Computed values

a-SiO2 with 1.4 free OH/nm² (cell area 1.45 nm²) was studied in HSE06-D3(BJ)//r²SCAN+rVV10 (remark: one patch of a glass that a learned potential made; the site is in a strained three-membered ring; the surface is metastable, as it has a lower form), where its E_HOMO of the slab (vs. vacuum level) equals -8.77 eV and its LUMO level of the slab relative to vacuum equals -1.89 eV.